DFT results

When CsBaSb (space group P4/nmm) is calculated with HSE, the calculated band gap is 1.7 eV. We ran HSE on C₄H₁₄Cl₄HgN₂ (space group P2₁/c) and found that its calculated band gap is 3.4 eV. When Rb3PrTb2Te6 (space group C2/m) is calculated with HSE (remark: 4f levels left out), the calculated band gap is 1.9 eV. When Y₃AlC₃ (space group Pmma) is calculated with HSE, the calculated band gap is 0.0 eV.